| Crystal | System | Method | Remark | ¹⁷O quadrupolar coupling constant C_Q [MHz] |
|---|---|---|---|---|
| a-InGaZnO<sub>4</sub> (cooling rate 270 K/ps) | O atom (bonded to 1 In, 1 Ga and 2 Zn; to 2 In and 2 Zn without the defect; 3.47 Å from the defect) at an O vacancy holding one H (charge +1; as H on metal; the missing O was bonded to 1 In, 1 Ga and 2 Zn; nearest metals Ga at 1.9 Å, Zn at 2.0 Å, In at 2.1 Å, Zn at 2.6 Å and Ga at 3.5 Å) | HSE06 on r2SCAN geometries | such values missed their lab check; a learned potential made the glass | -1.96 |